Simulation summary

With ωB97M-V//ωB97X-D3(BJ), we obtain for the gas-phase ion-pair formation e⁻ + furan → C4H3O⁺ (SMILES [c]1ccoc1) + H⁻ + e⁻ (remark: not checked against measurements) a thermochemical threshold at 0 K of 13.27 eV.
Calculations on the gas-phase ion-pair formation e⁻ + SiCl3(OiPr) → SiCl2(OiPr)⁺ + Cl⁻ + e⁻ with PBE0-D3(BJ)//ωB97X-D3(BJ) (remark: not checked against measurements) yield a thermochemical threshold at 0 K of 8.32 eV.
With PBEsol (partly with r²SCAN force constants) + T-matrix and Boltzmann transport, we obtain for interstitial Al in β-Si3N4 in P63/m (charge +3, no free-carrier scattering, 1e20 defects/cm³, averaged over directions) (remark: the same calculation in r2SCAN missed its lab check on dopants that give free carriers; the defect's scattering is probably a little low; this method makes the pure crystal's conductivity far too high; a defect's relative effect may be much too large) a relative decrease in lattice thermal conductivity κ_L at 300 K of 43 %.
Calculations on the reaction Ru(tmm)(CO)3 → Ru(tmm)(CO)2* + CO (Ru(tmm)(CO)3 = tricarbonyl(trimethylenemethane)ruthenium) at a full inhibitor layer of acetylacetone (enol) (bound by Hacac + OH* → C5H7O2* + H2O; 2.0 per nm²), less one molecule per cell, on amorphous TiO2 with 4.1×10¹⁴ OH/cm² (10 Pa gas pressure, 1.46 nm² cell) with transition-state theory on HSE06-D3(BJ)//r²SCAN+rVV10 (remark: not checked against measurements; one patch of a glass that a learned potential made; with estimated vibrations) yield an E_A (Arrhenius) for volatile product desorption at 250 °C of 0.29 eV and a log10(k_des/s⁻¹) of the gaseous product at 250 °C of 11.5.
Calculations on Si dangling bond with two Si and one O back bonds near the Si(001)/HfO2 interface (0.6 Å into the Si from interface 2, the lower (001) face of Si against HfO2, total charge 0, reaction: Si• + NH3 → Si-NH2 + H) with HSE06 + transition-state theory with a kT/h prefactor (remark: one path at one site in one model; the bonds that change differ from those named; the released atom ends up bonded, not free; not checked against measurements) yield a log10 of the reverse-reaction rate per second with zero-point vibrational energy correction, 125 °C of 6.9 and a log10 of the reverse-reaction rate per second with zero-point vibrational energy correction, 400 °C of 9.6.
With transition-state theory on rev-vdW-DF2//r²SCAN+rVV10, we obtain for the reaction In-O-H* + HfCl4 → In-O-HfCl3* + HCl (next cycle's ligand exchange; following O-H* + InMe3 → O-InMe2* + CH4 and then O-InMe2* + H2O → O-InMe(OH)* + CH4 and then O-InMe(OH)* + H2O → O-In(OH)2* + CH4; the grafted In is bonded to one O and one OH of the surface) on α-cristobalite SiO2(101) terminated by 4.9 non-geminal single silanol groups per nm² (A = 1.63 nm² per surface cell) (remark: r2SCAN+rVV10 missed its lab check on barriers; the products lie above the transition state) a log10 of the surface reaction rate constant in s⁻¹, starting from the adsorbed state, at 100 °C of -0.7, a log10 of the surface reaction rate constant in s⁻¹, starting from the adsorbed state, at 200 °C of 2.3, a log10 of the surface reaction rate constant in s⁻¹, starting from the adsorbed state, at 300 °C of 4.3 and a log10 of the surface reaction rate constant in s⁻¹, starting from the adsorbed state, at 400 °C of 5.7.
Calculations on the reaction MoI4* + SiI3* → MoI3* + SiI4* on Si-terminated tetragonal MoSi2(112) with rev-vdW-DF2 (remark: this method puts whole depositions too far uphill; an adsorbate has partly split) yield a ΔE of reaction with adsorbates at infinite separation of -1.49 eV.
Calculations on Sc on Hf's site next to Si on Hf's site in monoclinic HfO2 in P21/c (charge -1, C1 symmetry, local vibrational mode: the highest of 2, mainly a stretch of O-Si) with r2SCAN (remark: its lab check passed, but had no case like this) yield a Δω_harm (²⁸Si→³⁰Si at defect Si) of -5.5 1/cm and a change in harmonic vibrational frequency on ¹⁸O labelling of one ¹⁶O lying 1.63 Å from the Si of the defect of -40.4 1/cm.
With RPBE//rev-vdW-DF2, we obtain for the conversion of adsorbed CHCHCHC and adsorbed oxygen into adsorbed CCHCHC and adsorbed OH on Ir(111) (remark: not checked against measurements) a ΔE of reaction with adsorbates at infinite separation of -0.02 eV.
With r2SCAN, we obtain for an In atom (with a share of the trapped electrons; neighbours O at 2.11, 2.13, 2.14, 2.22 and 2.39 Å; nearest metal In at 2.99 Å; 2.27 Å from the defect) at an O vacancy (charge 0; the missing O was bonded to 3 In and 1 Zn; nearest metals In at 1.9 Å, In at 2.2 Å, Zn at 2.3 Å, In at 2.3 Å and Zn at 3.2 Å) in amorphous In-Ga-Zn-O (In:Ga:Zn = 4:2:3) (remark: such values missed their lab check, which had only other elements; a learned potential made the glass; it may ionize in a larger cell; the sign means little, as η is near 1) a ¹¹⁵In C_Q of 99 MHz and an asymmetry η_Q of the quadrupole coupling tensor of 0.92.
With ωB97M-V//ωB97X-D3(BJ), we obtain for the ligand-exchange pathway from BCl3 + AlI3 to BCl2I + AlClI2 in the gas phase (remark: not checked against measurements) a relative enthalpy ΔH of the singlet TS in step 1 of 2 at 298 K (separated reactants as zero) of -14.2 kJ/mol.
Calculations on the etch step *Al + *NH2 + HCl(g) + H2O(g) → *Al-Cl + H2O(g) + NH3(g) (HCl turning NH2 into NH3, with H2O as the proton's relay) on AlN(0001) with a mixed termination of 75% Al–NH2 and 25% Al–NH3 (surface area of 1.00 nm² per cell) with rev-vdW-DF2//r²SCAN+rVV10 (remark: not checked against measurements; the polar slab has an unscreened field) yield a co-adsorption energy of both molecules before reaction (negative if bound) of -0.82 eV, an energy of reaction between the separated reactants and the separated products of -1.05 eV, a reaction energy with products still adsorbed, relative to the separated reactants of -1.67 eV and an energy change on desorption of both gaseous products of 0.62 eV.
Calculations on the isolated neutral Ti–Ba diatomic system (lowest state found, referenced to the free atoms) with scalar-relativistic MP2 (remark: not checked against measurements) yield an interaction energy at a separation of 0.9 Å of 266.4 eV, an interaction energy at a separation of 1 Å of 176.7 eV, an interaction energy at a separation of 1.1 Å of 116.0 eV, an interaction energy at a separation of 1.2 Å of 78.22 eV, an interaction energy at a separation of 1.3 Å of 52.39 eV and an interaction energy at a separation of 1.8 Å of 6.731 eV.
Calculations on Ge (Fd-3m) with B on 3.12% of the Ge sites (1.4×10²¹ cm⁻³) (periodic array of neutral dopants, at the undoped r2SCAN lattice, no spin-orbit coupling, conduction band edge taken at L) with HSE06 on r²SCAN geometries (remark: this method missed its lab check) yield an energy upshift ΔE of the fundamental absorption edge of 0.787 eV, an optical effective mass of holes m*_opt of 0.321 mₑ and an unscreened plasma energy ħω_p of 2.42 eV.
Calculations on the reaction Ru(dmbd)(CO)3* → Ru(CO)3* + dmbd* on Ru(0001) precovered with 7.5 O per nm² (1.59 nm² cell, dmbd: 2,3-dimethylbutadiene) with harmonic transition-state theory on rev-vdW-DF2 (remark: this method missed its lab check on clean surfaces' barriers; a lower path may have been missed; only an estimate, as no saddle converged; may be too fast, as any rise to the separated fragments isn't counted) yield a log10(reaction probability per collision from the gas) at 300 °C, site blocking by the layer ignored of -0.1.
Calculations on Y on Si's site in HfSiO4 in I41/amd with r2SCAN (remark: this charge state isn't settled) yield a nearest-neighbor Y-O distance (charge state -1) of 2.03 angstrom and a Δr(Y) from the lattice site, q = -1 of 0.48 angstrom.
With r²SCAN+rVV10, we obtain for a slab model of the tetragonal Hf0.5Zr0.5O2 (001) surface (P42/nmc, free-standing, 6 cation layers) (indices defined for lattice constants 3.6, 3.6, 5.2 Å, hafnium and zirconium occupying alternate planes, double-sided adsorption with 1 HF per side in a 26 Å² cell) (remark: not checked against measurements; the film left that phase as it relaxed, and what it became depends on the search) an avg. M–OH bond length (surface OH, bound to 2 cations) of 2.16 angstrom and a mean Bader charge of surface μ_2-OH of -0.68 e.
Calculations on an O atom (bonded to 1 In and 2 Ga; 2.48 Å from the defect) at interstitial H (charge -1; as H on metal; nearest metals Ga at 1.8 Å, In at 1.9 Å, In at 2.7 Å, Ga at 2.9 Å and Ga at 3.4 Å) in amorphous InGaO_x (In/Ga = 1/2) with HSE06 on r²SCAN geometries (remark: such values missed their lab check; a learned potential made the glass; usually not the lowest form at this charge) yield a C_Q(¹⁷O) of 4.17 MHz.
With ωB97M-V/SMD//B3LYP-D4 with 12 explicit outer waters, we obtain for ligand exchange between [WO3(OH)]⁻ and C6H8O7 yielding [WO2(C6H6O7)(OH)]⁻ and H2O in aqueous solution (ligand, in any protonation state: citrate) (remark: not checked against measurements, and ωB97M-V/SMD's mean absolute error on binding constants is 1.8 log units) a log K_eq at 25 °C of 9.3 and a standard reaction free energy ΔG° at 25 °C of -52.8 kJ/mol.
Calculations on the reaction C2F3O2* → C2F3O* + O* at a full inhibitor layer of CF3COOH (bound by CF3COOH → C2O2F3* + ½ H2; 6.1 per nm²) on pristine Cu(111) (A = 1.48 nm² per cell) with RPBE//r²SCAN+rVV10 (remark: r2SCAN+rVV10 missed its lab check on layers' densities and losses; other bonds change too) yield an activation energy E_a of 2.76 eV.
Calculations on gaseous RhI(CO)3 (name: tricarbonyliodorhodium) with ωB97X-D3(BJ) yield an internuclear separation R(Rh–I) of 2.600 angstrom, a shortest distance from the central rhodium atom to a ligand carbon atom of 1.879 angstrom, a longest Rh(center)–C(ligand) distance of 1.941 angstrom, a smallest angle between two Rh–C bonds at the same Rh atom of 94 deg, a maximum C-Rh-C angle of 172 deg and a θ_min(C–Rh–I) of 86 deg.
Calculations on a 5-atom Cu cluster on Al(111) (lowest form found, unreacted with the surface) with r²SCAN+rVV10 (remark: this method missed its lab check) yield an energy per atom to break the cluster up completely into isolated adatoms on the surface of 0.54 eV, a reaction energy for cluster(N) → cluster(N−1) + isolated adatom, all adsorbed of 0.76 eV, an E/atom above the bulk metal of 0.51 eV, a binding energy per atom relative to free atoms (positive = bound) of 3.62 eV and a binding energy relative to separate adsorbed clusters of 3 and 2 atoms (positive if bound) of 0.94 eV.
Calculations on the gas-phase dissociation SiHMe2 → SiHMe + CH3 with r²SCAN-D4//ωB97X-D3(BJ) (remark: not checked against measurements) yield an energy required to break the bond at T = 0 K of 2.87 eV.
Calculations on the reaction Mo(N(CH3)2)(NH2)* → Mo(N(CH3)2)(NH)* + H* on Mo/N-terminated β-Mo2N(001) with RPBE//rev-vdW-DF2 yield an activation energy (E_a) relative to the adsorbed reactant state of 1.28 eV.